Calculated properties

- Ta2Cr3Si(11-22) surface [P63/mmc, #194], no spin: r2SCAN surface formation energy 3.31 J/m2
- InBF4(012) surface [Pnma, #62]: r2SCAN+rVV10 surface formation energy 0.21 J/m2
- half-Heusler TmNiSb(110) surface, no spin: r2SCAN surface formation energy 1.45 J/m2
- MgHgTe2(11-20) surface [R3m, #160]: r2SCAN+rVV10 surface formation energy 0.36 J/m2
- SrHf3N4(0001) surface [P63/mmc, #194], another cut: r2SCAN surface formation energy 1.84 J/m2
- Cu6Sn5 [C2/c], (31-4) surface: r2SCAN surface formation energy 0.86 J/m2
- BaZrTe3(102) surface [Pnma, #62]: r2SCAN+rVV10 (remark: may be polar) surface formation energy 0.55 J/m2
- Cu2GaTe3(132) surface [Imm2, #44]: r2SCAN+rVV10 surface formation energy 0.56 J/m2